Calculated properties

## PdTi$_{5}$ [#65]
PBEsol results
ΔE$_{f}$: -0.20 eV per atom

## HgRb$_{4}$Sb$_{2}$ [#166]
PBEsol results
ΔE$_{f}$: -0.43 eV per atom